Compound; Space group; System; Functional; Remark; Isotropic ²⁷Al hyperfine coupling a [MHz]; Axial ²⁷Al hyperfine coupling b (A∥ = a + 2b) [MHz]
AlN (aluminum nitride); -; P_N center, charge +1, spin 1/2, about C3v symmetry, nucleus: Al with 4 N at 1.88 to 1.90 Å, 3.63 Å from the atom with the most spin, mean of 6 alike; DD-PBE0 on HSE06 geometries; the isotropic part lacks core polarization; -1.88; 0.30
α-Al2O3; R-3c; C on O's site next to N on O's site, charge 0, spin 1/2, about C1 symmetry, nucleus: Al with 5 O at 1.84 to 2.01 Å and 1 N at 1.92 Å, 2.81 Å from the atom with the most spin; DD-PBE0 on HSE06 geometries; the isotropic part lacks core polarization; 60.9; 3.80